r2SCAN gives orthorhombic AsHSi (Pna2<sub>1</sub>) a volume per atom of 16.3 A^3/atom.
r2SCAN predicts that hexagonal BaIn<sub>2</sub>Rh<sub>3</sub> (P6/mmm) has a volume per atom of 21.0 A^3/atom.
r2SCAN gives Fe2RhIr (Fm-3m) a net magnetization of 0.00 μB per atom.
r2SCAN gives trigonal AlCNSi (P3m1) a volume per atom of 10.4 A^3/atom.
r2SCAN predicts that cubic AlFe<sub>2</sub>S<sub>4</sub> (Fd-3m) has a volume per atom of 18.2 A^3/atom.
r²SCAN+rVV10 gives monoclinic Cs<sub>2</sub>F<sub>4</sub>Pd (C2/m) a G-modulus of 8 GPa and a Young's modulus of 22 GPa.
HSE06 gives rhombohedral BeLiN (R3m) a computed E<sub>g</sub>^dir of 4.09 eV.
r²SCAN+U gives Li3NiF6 (C2/m) (remark: the magnetic order is undecided) a largest local moment of 1.73 μB, a μ<sub>0M</sub> of 0.12 T and a lowest energy among non-FM spin configurations, referenced to FM of 0.0 meV per magnetic atom.